Calculated properties

alpha-SeO2, -1.2% uniaxial strain along [100] / r2SCAN+D3(BJ) / onset of strong absorption (10 per μm): 4.388 eV / reflectance at 589 nm: 13.31 % / refractive index at 589 nm: 2.148 / extinction coefficient at 589 nm: 0.000 / refractive index at 193 nm: 1.962 / extinction coefficient at 193 nm: 1.236 [lab value: unstrained SeO2 (P42/mbc): refractive index 1.76 (at 589 nm)]
tetragonal Ba2OTe (P4/nmm, tetragonal) / rSCAN / onset of strong absorption (10 per μm): 3.200 eV / reflectance at 589 nm: 17.93 % / refractive index at 589 nm: 2.469 / extinction coefficient at 589 nm: 0.003 / refractive index at 193 nm: 1.912 / extinction coefficient at 193 nm: 1.592
trigonal In3Al3P2As4 (P3m1, trigonal) / HSE06 / onset of strong absorption (10 per μm): 2.704 eV / reflectance at 589 nm: 29.53 % / refractive index at 589 nm: 3.373 / extinction coefficient at 589 nm: 0.148 / refractive index at 193 nm: 1.560 / extinction coefficient at 193 nm: 2.806
tetragonal PbSe (I4/mmm, tetragonal) / HSE06 / onset of strong absorption (10 per μm): 1.948 eV / reflectance at 589 nm: 41.40 % / refractive index at 589 nm: 4.524 / extinction coefficient at 589 nm: 0.606 / refractive index at 193 nm: 0.876 / extinction coefficient at 193 nm: 1.472 [lab value: PbSe (Fm-3m): refractive index 4.49 (at 25000 nm)]
tetragonal AuGaSe2 (P42/m, tetragonal) / PBEsol / onset of strong absorption (10 per μm): 2.761 eV / reflectance at 589 nm: 24.66 % / refractive index at 589 nm: 2.973 / extinction coefficient at 589 nm: 0.000 / refractive index at 193 nm: 1.747 / extinction coefficient at 193 nm: 2.272
rhombohedral K5H4Cl (R-3m, rhombohedral) / r²SCAN / onset of strong absorption (10 per μm): 4.156 eV / reflectance at 589 nm: 6.072 % / refractive index at 589 nm: 1.654 / extinction coefficient at 589 nm: 0.000 / refractive index at 193 nm: 1.036 / extinction coefficient at 193 nm: 0.598
8H-SiC / HSE06 / onset of strong absorption (10 per μm): 5.692 eV / reflectance at 589 nm: 18.43 % / refractive index at 589 nm: 2.504 / extinction coefficient at 589 nm: 0.000 / refractive index at 193 nm: 3.580 / extinction coefficient at 193 nm: 0.490 [lab value: SiC (wurtzite, P63mc): refractive index 2.654]
orthorhombic CS2 (Cmce, orthorhombic), -0.8% biaxial strain in the (001) plane / HLE16 / onset of strong absorption (10 per μm): 3.729 eV / reflectance at 589 nm: 12.47 % / refractive index at 589 nm: 2.092 / extinction coefficient at 589 nm: 0.000 / refractive index at 193 nm: 1.029 / extinction coefficient at 193 nm: 0.003
InAl5SbAs5 (P3m1) / LAK / onset of strong absorption (10 per μm): 2.973 eV / reflectance at 589 nm: 28.80 % / refractive index at 589 nm: 3.315 / extinction coefficient at 589 nm: 0.066 / refractive index at 193 nm: 1.358 / extinction coefficient at 193 nm: 2.642
orthorhombic Cs4Cu2PBi (Amm2, orthorhombic) / DD-RSH-CAM / onset of strong absorption (10 per μm): 2.258 eV / reflectance at 589 nm: 28.14 % / refractive index at 589 nm: 3.252 / extinction coefficient at 589 nm: 0.147 / refractive index at 193 nm: 1.145 / extinction coefficient at 193 nm: 1.349
K2CuAgHf2Te6 (Amm2) / HSE06 / onset of strong absorption (10 per μm): 1.798 eV / reflectance at 589 nm: 36.04 % / refractive index at 589 nm: 3.748 / extinction coefficient at 589 nm: 0.946 / refractive index at 193 nm: 1.958 / extinction coefficient at 193 nm: 1.784
cubic Mg6TiSe8 (Fm-3m, cubic) / DD-RSH-CAM / onset of strong absorption (10 per μm): 2.492 eV / reflectance at 589 nm: 22.87 % / refractive index at 589 nm: 2.833 / extinction coefficient at 589 nm: 0.000 / refractive index at 193 nm: 2.833 / extinction coefficient at 193 nm: 0.907
cubic Cs2LiRhF6 (Fm-3m, cubic), on the lattice of Rb2LiRhF6 / HSE06 / onset of strong absorption (10 per μm): 7.493 eV / reflectance at 589 nm: 5.871 % / refractive index at 589 nm: 1.640 / extinction coefficient at 589 nm: 0.000 / refractive index at 193 nm: 1.866 / extinction coefficient at 193 nm: 0.000
orthorhombic PbS (Cmcm, orthorhombic), at 4 GPa / HSE06 / onset of strong absorption (10 per μm): 2.170 eV / reflectance at 589 nm: 41.71 % / refractive index at 589 nm: 4.614 / refractive index at 193 nm: 1.278 / extinction coefficient at 193 nm: 2.216 [lab value: PbS (Fm-3m) at ambient pressure: refractive index 4.3 (at 632 nm, 298 K)]
tetragonal RbAgC2 (P42/mmc, tetragonal), on the lattice of CsAgC2 / PBEsol / onset of strong absorption (10 per μm): 2.973 eV / reflectance at 589 nm: 11.94 % / refractive index at 589 nm: 2.056 / extinction coefficient at 589 nm: 0.000 / refractive index at 193 nm: 1.560 / extinction coefficient at 193 nm: 0.688
orthorhombic Nb2O5 (Pnma, orthorhombic) / r²SCAN / onset of strong absorption (10 per μm): 4.311 eV / reflectance at 589 nm: 15.15 % / refractive index at 589 nm: 2.275 / extinction coefficient at 589 nm: 0.000 / refractive index at 193 nm: 2.077 / extinction coefficient at 193 nm: 1.367 [lab value: Nb2O5 (B, C2/c): refractive index 2.64 (at 632.8 nm)]